r2SCAN+rVV10 gives hexagonal CrPb$_{2}$ (P6$_{2}$22) (remark: not the ground state) a density of states N(E) averaged over approximately E$_{F}$ ± 0.2 eV of 0.508 states/eV per atom, a spin polarisation of the electronic states near the Fermi level of 9.86 % and a max. atomic spin moment m$_{s}$ of 4.254 μ_B.
OFR2 predicts that Ag2TeS (Cmc21) has a density of states N(E) averaged over approximately E$_{F}$ ± 0.2 eV of 0.139 states/eV per atom.
SCAN predicts that orthorhombic YCu$_{3}$Al$_{2}$ (Cmmm) has a density of states N(E) averaged over approximately E$_{F}$ ± 0.2 eV of 0.368 states/eV per atom.
DFT-HSE06 predicts that orthorhombic Sr$_{2}$Cu$_{2}$Ga (Immm) has a density of states N(E) averaged over approximately E$_{F}$ ± 0.2 eV of 0.463 states/eV per atom.
DFT-r2SCAN gives orthorhombic NbInSn (Cmcm) a density of states N(E) averaged over approximately E$_{F}$ ± 0.2 eV of 0.338 states/eV per atom.
WC predicts that trigonal LaAl$_{2}$Ge$_{2}$ (P$\bar{3}$m1) has a density of states N(E) averaged over approximately E$_{F}$ ± 0.2 eV of 0.384 states/eV per atom.
MS1 predicts that TiCo3Al2 (P4/mmm) has a density of states N(E) averaged over approximately E$_{F}$ ± 0.2 eV of 0.410 states/eV per atom, a spin polarisation of the electronic states near the Fermi level of 63.27 % and a max. atomic spin moment m$_{s}$ of 0.758 μ_B.
DFT-PBEsol gives hexagonal Mg$_{3}$Pt$_{2}$AuGa$_{3}$ (P$\bar{6}$2m) (remark: doubtful) a density of states N(E) averaged over approximately E$_{F}$ ± 0.2 eV of 0.354 states/eV per atom.